formula	space group	case	functional	result
AgCuPdSn	R3m, #160	-	r²SCAN	lattice constant a 4.510 Å; lattice constant c 22.22 Å; density 10.10 g/cm³; mean distance to the nearest neighbour 2.664 Å; shortest distance from Ag to its first shell of neighbours 2.614 Å; longest distance from Ag to its first shell of neighbours 3.401 Å
PdSeS	P21/c, #14	(010) biaxial strain, ε = -1.6%	GGA-PBEsol	lattice constant a 5.579 Å; lattice constant b 7.946 Å; lattice constant c 5.487 Å; density 5.938 g/cm³; mean distance to the nearest neighbour 2.267 Å; shortest distance from Pd to its first shell of neighbours 2.310 Å
LaSH	P4/nmm, #129	-	GGA-PBE	lattice constant a 4.072 Å; lattice constant c 6.582 Å; density 5.234 g/cm³; mean distance to the nearest neighbour 2.653 Å
Na2NiO2F	P-3m1, #164	-	PBE+U	lattice constant a 3.062 Å; lattice constant c 16.22 Å